First-principles data

HSE06 predicts that a manganese-for-gallium substitution adjacent to a gallium-site vacancy in wurtzite GaN (space group P6₃mc) (net spin 5 μB at charge 0 and 4 μB at charge -1) (remark: the spin is unsure) has a mass-weighted displacement ΔQ between charge states 0 and -1 of 1.73 amu^½ Å and a max. atomic displacement, 0/-1 of 0.12 angstrom.